{"compound": "Be₄IBr₆Cl", "space_group": "#6", "system": "superlattice, 1/1 stacking", "method": "r²SCAN+D3(BJ)", "average distance between Cl and its 2 nearest neighbours [Å]": 2.031, "average distance between I and its 2 nearest neighbours [Å]": 2.410}
{"compound": "BeBrCl", "space_group": "Pccm", "system": "2 + 2 superlattice", "method": "PBE+D3(BJ)", "average distance between Cl and its 2 nearest neighbours [Å]": 2.037}